First-principles data

transition-state theory on r2SCAN+rVV10 with PBEsol's prefactor gives a single Ru adatom at an A step (with a square microfacet), with Ag in every third site of its edge, of Ru(0001) (remark: this method missed its lab check on barriers; the adatom is metastable, as it's lower once it enters or rearranges the surface; the program warned about an electronic state; the slab's magnetism may be an artefact; the added element's arrangement is assumed; the prefactor is assumed, and may be tenfold off) an exchange rate per path for step descent at 25 °C of 730000 s⁻¹, an exchange rate per path for step descent at 100 °C of 1.6e+07 s⁻¹, an exchange rate per path for step descent at 250 °C of 5.3e+08 s⁻¹ and an exchange rate per path for step descent at 400 °C of 3.7e+09 s⁻¹.

DD-RSH-CAM predicts that the point defect Ag_Ti in rutile (titanium dioxide) has a spectral width of the emission at T = 300 K (h⁺ capture, initial q = -3) of 0.67 eV.

r²SCAN predicts that V_O-mediated Cl_O diffusion in rutile tin dioxide (path: the lowest for long-range travel, charge +3) (remark: a rival form or path lies close; not checked against measurements) has a migration volume (positive if pressure raises the barrier) of 0.4 Å3, a ∂E_m/∂ε_biax in the (001) plane, tensile strain positive of 39 meV/%, a smallest signed change in migration barrier per unit tensile strain over all orientations, uniaxial stress along [100] of -13 meV/% and a largest (most positive) strain coefficient of the migration energy among orientations, under uniaxial tension along [100] of 29 meV/%.

r2SCAN+rVV10 predicts that the reaction Si-C + CH3OH → Si-OCH3 + H-C of one molecule with one Si-C bond in non-crystalline SiCN hydrogenated to 39 at.% H (cell formula Si36N22C28H54) (one representative 1.87 Å Si–C bond, first shell of attacked Si: 1 N + 3 C, of leaving C: 2 H + 2 Si at 105°, 113° and 117° from the bond, values for the reacted structure) (remark: the glass is a bond-switching model) has a separation between the Si under attack and the departing C of 3.38 Å, a d(Si–O) between the attacked atom and the O from the molecule of 1.65 Å, a distance of the transferred hydrogen atom from the molecule's oxygen atom of 2.45 Å and a distance between the leaving C and the transferred H of 1.08 Å.

LAK + Boltzmann transport with a constant mean free path predicts that the molybdenum cobalt boride Mo2CoB2 [Immm, #71] (relaxed using the r2SCAN functional, a the shortest axis and c the longest) (remark: not checked against measurements) has a transverse Lorentz-force magnetoresistance Δρ/ρ (mean over three axes, B × MFP = 100 T nm) of 1.4 %, a transverse Lorentz-force magnetoresistance Δρ/ρ (mean over three axes, B × MFP = 1000 T nm) of 37 %, a three-axis-averaged longitudinal orbital magnetoresistance at Bλ = 100 T·nm of 0.64 % and a three-axis-averaged longitudinal orbital magnetoresistance at Bλ = 1000 T·nm of 17 %.

r2SCAN-D4//ωB97X-D3(BJ) gives the gas-phase ion-pair formation e⁻ + SiCpMe2 → SiMe2⁺ + Cp⁻ + e⁻ (remark: not checked against measurements) a thermochemical threshold E_th(0 K) of 7.96 eV.

r2SCAN-D4//ωB97X-D3(BJ) gives gaseous WH2Cl3 (name: trichlorodihydridotungsten) (remark: not checked against measurements; a structure keeps a stray imaginary mode) a VIE of 8.25 eV, an adiabatic ionization energy of 8.07 eV, a vertical first electron affinity of 1.60 eV and an AEA of 2.15 eV.

binary-encounter-Bethe (BEB) theory on Hartree-Fock orbitals with an ωB97M-V threshold predicts that gaseous Al(OH2) (name: aquaaluminium) (remark: not checked against measurements; a structure keeps a stray imaginary mode) has an electron-impact ionisation rate coefficient for Maxwellian electrons at kT = 2 eV of 5.6e-15 m³/s, an electron-impact ionisation rate coefficient for Maxwellian electrons at kT = 3 eV of 1.7e-14 m³/s, an electron-impact ionisation rate coefficient for Maxwellian electrons at kT = 5 eV of 4.7e-14 m³/s and an electron-impact ionisation rate coefficient for Maxwellian electrons at kT = 10 eV of 1.2e-13 m³/s.

r2SCAN+rVV10 on rev-vdW-DF2 geometries predicts that an ordered monolayer of the thiol C4H10S (R-SH → RS* + ½ H2, R = butyl) on bare TiN(100) (4.48 molecules per nm², 2 per cell) (remark: this kind of calculation missed its lab check; such changes were mostly too negative) has a work function change upon coating of 1.07 eV.

r²SCAN gives P on N's site next to a vacancy of N in wurtzite AlN [P63mc] (in the lowest form on its migration path) (remark: a rival form or path lies close; not checked against measurements) a lowest eigenvalue of the elastic dipole tensor in charge state +1, with the Fermi level at the VBM (positive for lattice expansion) of 15.7 eV, a middle principal elastic dipole moment at charge +1, Fermi level at VBM (sign convention: positive expands the crystal) of 16.2 eV and a largest eigenvalue of the defect force-dipole tensor at charge +1, with the Fermi level at the valence band edge (positive when the defect expands the lattice) of 22.4 eV.

r²SCAN gives the F–vacancy complex in platinum (Pt) [Fm-3m, #225] (remark: not checked against measurements; run without spin, though r2SCAN would give the crystal moments) a common logarithm of the vacancy content per matrix atom that puts half of the F in F–vacancy complexes at 100 °C of -36.2, a common logarithm of the vacancy content per matrix atom that puts half of the F in F–vacancy complexes at 400 °C of -20.4 and a common logarithm of the vacancy content per matrix atom that puts half of the F in F–vacancy complexes at 800 °C of -13.1.

rev-vdW-DF2 predicts that the H-transfer step from adsorbed HN(CH3)2 to the Ir(111) surface, HN(CH3)2* → N(CH3)2* + H* (remark: this method missed its lab check) has an activation energy (E_a) relative to the adsorbed reactant state of 1.09 eV and a transition-state level on the energy profile, with the gas-phase reactant as zero of -0.47 eV.

ωB97M-V//r2SCAN+rVV10 gives the reaction AsH3(g) + H* → AsH2* + H2(g) (exchange with a surface group; the two bonds swap partners) at a surface Si atom on Si(001)-(2×1):H (lateral cell area of 2.36 nm²) (remark: not checked against measurements) an energy barrier measured from the adsorbed state of 2.47 eV, a TS energy vs. separated reactants of 2.19 eV, an energy barrier of the reverse surface reaction, from adsorbed products of 2.58 eV and an effective energy barrier including the desorption step (largest climb from any state to any later state) of 2.47 eV.

transition-state theory on optB88-vdW//r2SCAN+rVV10 predicts that tetrakis(tert-butoxo)hafnium adsorbed on a full inhibitor layer of acetylacetone (enol) (bound by Hacac → C5H7O2* + ½ H2; 2.7 per nm²) on clean (111) surface of copper (slab cell with a surface area of 1.48 nm²) (remark: not checked against measurements; the inhibitors move aside, over an unknown barrier; with estimated vibrations) has a log10 of the rate constant for non-dissociative desorption in s⁻¹ at 150 °C of 9.3, a log10 of the rate constant for non-dissociative desorption in s⁻¹ at 250 °C of 11.6 and a log10 of the rate constant for non-dissociative desorption in s⁻¹ at 350 °C of 13.0.

ωB97M-V/SMD//B3LYP-D4 predicts that HF-induced Si–O bond scission in Si(OSiH3)2(CH3)–OSiH3 (low-k OSG cluster model) in water (plus 3 explicit H2O, etchant conc. 1 M, proceeding associatively) (remark: this method missed its lab check; the change with temperature is unreliable) has a Gibbs free energy barrier at 80 °C (largest rise from the reactants or any preceding minimum) of 83.1 kJ/mol and a log10 of the Eyring rate constant per bond (s⁻¹) at 80 °C and 1 M etchant of 0.6.

r2SCAN+rVV10 predicts that polar orthorhombic (Pca21) Hf0.5Zr0.5O2 with Mg on 3.12% of the cation sites and compensating vacancies on 1.56% of the O sites ((111) film at -1% biaxial strain, one quasi-random Zr16Hf15MgO63 cell, uniform polarization reversal with the polar and spacer layers swapping roles) (remark: not checked against measurements) has a ferroelectric switching barrier of 56.3 meV per formula unit, an energy offset of the reversed-polarization state from the starting state, without dopant migration of 21.4 meV per formula unit, a spontaneous polarization P_s (half the switched charge along c) of 52.3 μC/cm² and a P_s along the film normal of 30.8 μC/cm².

transition-state theory on rev-vdW-DF2//r2SCAN+rVV10 predicts that Mo(CO)6 adsorbed on model SiOCH: methylated a-SiO2, 2.8 Si-CH3 nm⁻², 1.4 OH nm⁻² (slab cell with a surface area of 1.45 nm²) (remark: not checked against measurements; one patch of a glass that a learned potential made; the slab may have a lower form) has a log10 of the rate constant for non-dissociative desorption in s⁻¹ at 150 °C of 12.3.

r2SCAN+rVV10 gives tetragonal (P42/nmc) ZrO2 co-doped with 3.12 at.% La and 3.12 at.% Nb (cation basis) (relaxed lattice parameters and positions (zero stress), one Zr30LaNbO64 SQS, no configurational averaging) an average effective coordination number of La of 7.8, an average first-shell bond length of La of 2.398 Å, an average effective coordination number of Zr of 6.6, an average first-shell bond length of Zr of 2.153 Å, an average effective coordination number of Nb of 4.2 and an average first-shell bond length of Nb of 1.913 Å.

rev-vdW-DF2 predicts that the reaction Co(tmeda)Cl2* + AlH2* → Co(tmeda)Cl* + AlH2Cl* on Al/Co-terminated CoAl(110) (tmeda: tetramethylethylenediamine) (remark: this method missed its lab check; only an estimate, as no saddle converged; further bonds break past the saddle) has a reaction barrier referenced to the separately adsorbed reactants of 0.81 eV.

ωB97M-V//ωB97X-D3(BJ) gives gaseous SiMe2(OH) (name: hydroxodimethylsilicon) a hole-orbital RMS radius (vertical ionisation) of 1.7 Å.

LAK ΔSCF on r2SCAN geometries predicts that a Ti atom (bonded to 3 N at 2.10 to 2.11 Å and 2 O at 2.25 to 2.26 Å; in the electrode's outer plane) in a stack of TiN(111)/m-HfO2(001)/TiN(111) stack (remark: atoms' shifts narrowly missed their lab check; one small model of the interface) has a Ti 2p3/2 BE (vs. E_F, calibrated to one measured line) of 454.64 eV and a Ti 2p CLS vs. mean BE inside the electrode of -0.45 eV.

HSE06 on r2SCAN geometries predicts that a Ga atom (bonded to 4 O; 3.05 Å from the defect) at interstitial H (charge +1; as a hydroxyl; nearest metals Ga at 2.4 Å, Ga at 2.6 Å, Zn at 2.6 Å, Zn at 2.9 Å and Ga at 3.0 Å) in low-density a-InGaZnO4 (ρ = 5.53 g/cm³) (remark: such values missed their lab check; a learned potential made the glass) has a ⁷¹Ga NMR quadrupolar coupling parameter C_Q of 11.6 MHz.

r2SCAN+rVV10 gives a shorted capacitor of wurtzite Al0.67Sc0.33N (0001) between Pt(111) electrodes (8 cation planes thick, ordered alloy with zigzag chains of the rarer cation, fcc Pt strained to fit the film, abrupt single-domain model, with Si in place of all the outermost cations at its top interface, polarized toward the top interface, at the interface that the polarization points toward) (remark: not checked against measurements; an electrode reconstructed; the film reconstructed here) an areal density of N(film)–Pt(electrode) contacts of 3.6 per nm², a min. contact length (film N to electrode Pt) of 2.14 Å, a mean contact distance d(N_film–Pt_electrode) of 2.14 Å, an areal density of Si(film)–Pt(electrode) contacts of 25.3 per nm², a min. contact length (film Si to electrode Pt) of 2.26 Å and a mean contact distance d(Si_film–Pt_electrode) of 2.45 Å.

r²SCAN predicts that the Sn-substituted Σ5 (310)[001] STGB (Ni site) of CsCl-type NiAl (solute concentration per unit boundary area: 1.29 nm⁻²) (remark: not checked against measurements) has an E_seg (best site, relative to the matching site in bulk NiAl, negative if bound) of -1.82 eV.

r2SCAN+rVV10 gives antipolar orthorhombic (Pbca) Hf0.5Zr0.5O2 with Ca on 3.12% of the cation sites and compensating vacancies on 1.56% of the O sites (clamped to the polar phase's (001) plane at -2% biaxial strain, in its own lowest orientation, one quasi-random Zr16Hf15CaO63 cell) (remark: not checked against measurements) a calculated band gap (counting any defect levels) of 4.32 eV.

r²SCAN predicts that the lithium strontium germanide LiSrGe2 [Pnma, #62] (at the r2SCAN equilibrium geometry, lattice constants ordered b < a < c) has a ρ₀λ product along a (constant mean free path approximation) of 25.1 ×10⁻¹⁶ Ω m², a ρ₀λ product along b (constant mean free path approximation) of 22.0 ×10⁻¹⁶ Ω m², a ρλ along the c axis at constant λ of 115 ×10⁻¹⁶ Ω m² and a ρ_0λ from the directionally averaged conductivity in the constant-mean-free-path approximation of 31.9 ×10⁻¹⁶ Ω m².

PBE0-D3(BJ)/SMD//B3LYP-D4 with no outer waters and a literature proton hydration energy gives the aqueous equilibrium [In(C2O4)(H2O)4]⁺ ⇌ [In(C2O4)(OH)(H2O)3] + H⁺ (ligand, in any protonation state: oxalate) (remark: the same calculation in ωB97M-V/SMD missed its lab check; the method's mean absolute error on like measurements is 4.1 log units) an acid ionization constant (pK_a) at 25 °C of 2.0.

ωB97M-V/SMD//B3LYP-D4 predicts that the aqueous cleavage of the Si-H bond of Si(SiH3)3-H (a cluster model of silicon) by NH3 (3 further explicit waters, etchant at 1 mol/L, direct path with no adduct) (remark: this method missed its lab check) has an electronic part (gas phase) of the Gibbs activation barrier at 25 °C of 146.2 kJ/mol, a continuum solvation term of the activation Gibbs energy ΔG‡ at 25 °C of -36.8 kJ/mol, a ΔZPE‡ at 25 °C of -0.8 kJ/mol, a thermal enthalpy contribution to the Gibbs free energy of activation at 25 °C of -1.8 kJ/mol and an entropic contribution (−TΔS‡) to the Gibbs free energy of activation at 25 °C of 54.7 kJ/mol.

scalar-relativistic CCSD(T) predicts that a neutral B atom interacting with a neutral As atom in vacuum (ΔE = E_pair − ΣE_atom, lowest electronic state identified) (remark: not checked against measurements) has a pair interaction energy at an interatomic distance of 1.4 Å of 1.215 eV, a pair interaction energy at an interatomic distance of 1.5 Å of -0.768 eV and a pair interaction energy at an interatomic distance of 1.6 Å of -1.832 eV.

transition-state theory on r2SCAN+rVV10 gives an individual tungsten adatom on the surface of monolayer 1T-HfS2 (remark: this method missed its lab check on barriers) a per-path rate constant for hopping in the lowest-barrier direction at 25 °C of 3.6e-08 s⁻¹, a per-path rate constant for hopping in the lowest-barrier direction at 100 °C of 0.00038 s⁻¹, a per-path rate constant for hopping in the lowest-barrier direction at 250 °C of 15 s⁻¹ and a per-path rate constant for hopping in the lowest-barrier direction at 400 °C of 5200 s⁻¹.

ωB97M-V//ωB97X-D3(BJ) predicts that the dipolar dissociation (DD) channel e⁻ + RuOCl3 → O⁻ + [RuCl3]⁺ + e⁻ (gas phase) (remark: not checked against measurements) has a thermochemical threshold E_th(0 K) of 12.13 eV.

r2SCAN-D4//ωB97X-D3(BJ) gives the gas-phase dissociative electron attachment e⁻ + BH2(iPr) → BH2 + iPr⁻ (remark: not checked against measurements) a thermochemical threshold E_th(0 K) of 4.24 eV.